Q: What does LAK on r²SCAN geometries give for 4H-SiC:S (P63mc, 1.56% of C sites, [S] = 7.6×10²⁰ cm⁻³) (neutral periodic dopants at a hexagonal site (4 Si neighbours), undoped r2SCAN lattice, m site symmetry, no spin-orbit) (remark: not checked against measurements; another form is close in energy, and other methods may prefer it; other states lie between the host-like edges)?
A: The calculated energy gap change due to doping, between the band edges of host character is -0.025 eV.

Task: estimate the DFT-r2SCAN result for nitrogen-doped diamond (Fd-3m, 3.12% of C sites substituted, 5.5×10²¹ cm⁻³) (neutral dopants in a periodic supercell, lattice constants fixed at the undoped r2SCAN values, 3m site symmetry, without SOC) (remark: not checked against measurements; other states lie between the host-like edges).
Answer: calculated energy gap change due to doping, between the band edges of host character -0.095 eV